cobalt aluminide (CoAl) (space group Pm-3m), randomly distributed substitutional Co on Al sites, starting from ferromagnetic order, with defects on 6% of aluminum positions, or 2.8 out of 100 sites in the crystal
functional: GGA-PBEsol
d_min(Al–Al): 2.80 angstrom
closest Al···Co contact: 2.40 angstrom
d_min(Co–Co): 2.38 angstrom